DFT results

| Formula | Theory | Formation energy referenced to the atom in crystalline Si [eV] | Final-state energy relative to the initial state of the hop [eV] |
|---|---|---|---|
| carbon migration along the Ge-O-Si⁴⁺ bridge with germanium in place of one Si⁴⁺ in model A of amorphous SiO2 (across 31: Si-O-Si angle of 142°) | hybrid DFT (HSE06) | 3.76 | 0.704 |
| Ge jump along Si⁰–Si³⁺–O in SiO2/Si(110) interface model G at a strain of -4.0% (entry 7, d(Si–Si) = 2.42 Å, ∠Si–O–Si = 128°) | PET-MAD (a learned potential) | 2.88 | 0.454 |